Calculated properties

DFT-r2SCAN predicts that an O atom (bonded to 2 In, 1 Ga and 1 Zn; 3.14 Å from the defect) at an O vacancy (charge 0; the missing O was bonded to 1 In and 2 Ga; nearest metals Ga at 1.6 Å, Ga at 1.8 Å, In at 2.3 Å, Zn at 2.9 Å and Zn at 3.0 Å) in InGaZnO4 (amorphous) (remark: not checked against measurements; a learned potential made the glass; with the core hole its sign may differ) has an initial-state ΔBE(O 1s) vs. the O mean in the defect-free film of 0.03 eV and an O 1s BE shift (initial state only, same atom, defective minus pristine) of 0.07 eV. DFT-r2SCAN predicts that interstitial Sn in a-SiN:H with 20 at.% H (E_F = E_g/2 above the VBM) (remark: not checked against measurements; the glass is a bond-switching model; no lower charge was tried; the guest binds to a flaw of the glass in some cells) has an equilibrium charge state of 0.00 e. rev-vdW-DF2 gives the band of the antisymmetric C-H stretch of CH3 bonded to In (4 modes per cell) at the reacting site after the step O-H* + InMe3 → O-InMe2* + CH4 on α-cristobalite SiO2(101) with 4.9 single silanols per nm² (1.6 nm² cell) (remark: not checked against measurements; the product may have lower forms) an infrared band strength per cell for out-of-plane polarisation of 7.1 km/mol. CCSD(T)//ωB97X-D3(BJ) gives the electron-induced cleavage of a free ZnCl(NH2) molecule into neutral ZnCl, the NH2⁺ fragment ion and 2 outgoing electrons (remark: not checked against measurements) a reaction threshold energy from thermochemistry at 0 K of 14.76 eV. RPBE//r2SCAN+rVV10 gives the reaction H(g) + NH2* → NH* + H2(g) (abstraction by a radical) at a surface Si atom on 4H-SiC(0001) that is otherwise covered with H (with an H-terminated Si neighbour, 0.98 nm² supercell) (remark: not checked against measurements) a reaction energy ΔE, separated reactants → separated products of 0.20 eV. ωB97X-D3(BJ) gives the gas-phase oxidative-addition pathway from RhCl(CO) + CH3CH2I to Rh(C2H5)ClI(CO) an entropy of the singlet transition state relative to the separated reactants at 298 K and 1 bar of -174.0 J/(mol K) and a ΔE_ZPE (singlet TS minus separated reactants) of 1.2 kJ mol⁻¹. optB88-vdW//rev-vdW-DF2 predicts that the surface reaction Ta(NH2)F2(ads) → Ta(HF)(NH)F(ads) on N-terminated ε-TaN(10-11) (remark: this method puts whole depositions too far uphill) has a reaction energy relative to isolated adsorbed species, without coadsorbate interactions of 1.66 eV. LAK on r2SCAN+rVV10 geometries predicts that 2H-MoS2 (P63/mmc) with P on 1% of the S sites (3.7×10²⁰ cm⁻³) (bulk layered crystal, periodic array of neutral dopants, at the undoped r2SCAN+rVV10 lattice, no spin-orbit coupling) (remark: not checked against measurements) has an E_V − E_F (undoped host with the same number of holes in jellium) of 0.243 eV. r2SCAN on r2SCAN+rVV10 geometries gives anatase TiO2 (112) (bulk I41/amd, free-standing slab, 6 cation layers) (H2O adsorbed on both faces, 4 per 29 Å² on each) (remark: not checked against measurements; some molecules are loosely bound and turn easily; sensitive to the arrangement of H) an absolute difference in E_vac between the top and bottom surfaces of 0.00 eV. rev-vdW-DF2//r2SCAN+rVV10 predicts that the reaction H2(g) + Cl* → H* + HCl(g) (exchange with a surface group; the two bonds swap partners) at a surface Ge atom on Cl/Ge(111) (1.25 nm² surface cell) (remark: not checked against measurements) has an adsorption energy prior to reaction, negative for binding of -0.03 eV, a reaction energy ΔE, separated reactants → separated products of 0.56 eV, an energy change from separated reactants to products still adsorbed on the surface of 0.37 eV and a desorption energy of the gaseous product of 0.19 eV. HSE06 on r2SCAN geometries gives a Ga atom (bonded to 5 O; 3.15 Å from the defect) at an O vacancy holding one H (charge -1; as H on metal; the missing O was bonded to 3 Ga; nearest metals Ga at 1.4 Å, Zn at 2.0 Å, Ga at 2.3 Å, Zn at 3.0 Å and Ga at 3.2 Å) in amorphous In-Ga-Zn-O (In:Ga:Zn = 1:2:1) (remark: such values missed their lab check; a learned potential made the glass; metals trap two of the electrons, and in HSE06 such forms are almost never as stable as charge +1) a NQCC C_Q for Ga-71 of 27.6 MHz. RPBE//rev-vdW-DF2 gives the reaction CH3NH2* → CH3NH* + H* on Si-terminated ZrSi2(021) (axes c < a < b) an activation energy (E_a) relative to the adsorbed reactant state of 0.87 eV and an E_TS − E(gas-phase reactant) of 0.42 eV. B2GP-PLYP-D3(BJ)//ωB97X-D3(BJ) predicts that the gas-phase dissociative electron attachment e⁻ + IrF3(NH2) → IrF3 + NH2⁻ (remark: not checked against measurements) has a reaction threshold energy from thermochemistry at 0 K of 2.49 eV. ωB97M-V/SMD//B3LYP-D4 with 12 explicit outer waters gives the aqueous equilibrium [MnF2(H2O)4] ⇌ [MnF2(OH)(H2O)3]⁻ + H⁺ (remark: this method missed its lab check; the method's mean absolute error on like measurements is 1.6 log units) an acid dissociation constant (pKa) at 25 °C of 11.5 and a standard reaction free energy ΔG° at 25 °C of 65.4 kJ mol⁻¹. RPBE predicts that W at the Σ5 (001) twist boundary in face-centred cubic Rh (Γ = 1/0.72 atoms/nm²) (remark: the same calculation in r2SCAN missed its lab check) has a minimum segregation energy over all sites, relative to a substitutional site in bulk Rh (negative if bound) of -0.16 eV. rev-vdW-DF2//r2SCAN+rVV10 gives HCl on the wurtzite ZnO (10-10) surface, bare (coverage 0.75 per nm², reacted: split into Cl (on Zn) and H (on O), 1 Cl-H bond opened) (remark: not checked against measurements) an adsorption energy of the reacted state relative to the gas-phase molecule (negative if exothermic) of -1.99 eV. DFT-r2SCAN predicts that t-ZrO2:La (P42/nmc) with 6.25% La on the cation sublattice and 1.56% charge-compensating V_O on the O sublattice (on a (001) polar-phase template at -1% epitaxial strain, in its own energetically favored orientation, one Zr30La2O63 quasirandom configuration) (remark: not checked against measurements) has a ⟨ε_∞⟩ of 5.01. harmonic transition-state theory on optB88-vdW//rev-vdW-DF2 gives CCHCCHO(a) → CCHCCO(a) + H(a) on the Ru(10-15) facet (remark: the same calculation in rev-vdW-DF2 missed its lab check on barriers) a base-10 logarithm of the forward reaction rate constant in s⁻¹ at 200 °C of 2.6, a base-10 logarithm of the forward reaction rate constant in s⁻¹ at 300 °C of 4.4, a base-10 logarithm of the forward reaction rate constant in s⁻¹ at 400 °C of 5.7 and a log10 of the site-normalized backward rate constant in s⁻¹ at unit coverages, 300 °C of 4.4. DFT-HSE06 gives N on O's site in amorphous In-Zn oxide (In:Zn = 2:1) (at an O site originally bonded to In at 2.09 Å, In at 2.09 Å, In at 2.12 Å) (remark: a learned potential made the glass; not checked against measurements, and a related check on crystals missed; a single hole may be bound too weakly; one site in one model; includes a lasting rearrangement of the glass) a correlation energy U of -0.24 eV. r2SCAN+rVV10 predicts that Mg+Zr co-substituted GaN in the zinc blende structure (cation site fractions: Mg 25%, Zr 25%) (cell and ions relaxed to zero stress, single Ga24Mg12Zr12N48 SQS cell) (remark: not checked against measurements) has a unit-cell edge length a of 4.666 angstrom. r2SCAN ΔSCF on r2SCAN+rVV10 geometries gives a surface N atom (bonded to 3 Ti, and to Mo of the adsorbate; 0.1 Å above the adsorbate-free surface's top heavy atom) beside the adsorbed product of the step N-H* + MoO2Cl2 → N-MoO2Cl* + HCl on TiN(111) with a full NH adlayer extending the nitrogen sublattice (areal coverage of 1.08 per square nanometer) (remark: its lab check passed, but had no case like this; an idealized termination; the product may have lower forms) a BE(N 1s) relative to the Fermi edge with single-line experimental calibration of 396.76 eV, a binding energy offset of the nitrogen 1s photoemission peak from the substrate's own peak of -0.46 eV, a ΔBE_initial(N 1s) vs. substrate peak of -0.59 eV and a final-state relaxation term in BE(N 1s) − BE(substrate N 1s) of 0.13 eV. binary-encounter-Bethe (BEB) theory on Hartree-Fock orbitals with an ωB97M-V threshold gives gaseous GaMe(vinyl) (name: methyl(vinyl)gallium) (remark: not checked against measurements) a σ_max (total electron-impact ionization) of 11.3 Å² and an electron ionization (EI) cross-section peak energy of 70 eV. ωB97M-V//ωB97X-D3(BJ) gives gaseous BF2(NH3) (name: amminedifluoroboron) a B 2s character of the excess-electron orbital in the fragmented anion of 51 %, a B 2p character of the excess-electron orbital in the fragmented anion of 21 %, a F 2p character of the excess-electron orbital in the fragmented anion of 11 %, a fraction of the fragmented anion's excess-electron orbital lying outside the occupied free-atom shells of 12 % and a √⟨r²⟩ for the orbital holding the added electron in the fragmented anion of 1.7 angstrom. r2SCAN+rVV10 + transition-state theory with a kT/h prefactor predicts that threefold-coordinated Si atom bonded to two Si and one O, close to the Al2O3/Si(001) interface (0.6 Å into the Si from interface 2, the lower (001) face of Si against Al2O3, total charge 0, reaction: Si• + H2 → Si-H + H) (remark: one path at one site in one model; the released atom ends up bonded, not free; the same calculation in HSE06 missed its lab check) has a log10 of the ZPE-corrected forward rate constant in s⁻¹ at 125 °C of 3.6 and a log10 of the ZPE-corrected forward rate constant in s⁻¹ at 400 °C of 7.6.